Crystal; Symmetry; Case; Theory; EA [eV]
ZnCrF6; R-3; (0001) surface, ending in half a plane of Zn over 3 F, from the bulk band edges; r²SCAN+U; 8.43
monoclinic Ba3Al2Se6(001) slab; C2/c, #15; top layer Ba, then Se, from the bulk band edges; r²SCAN+rVV10; 2.17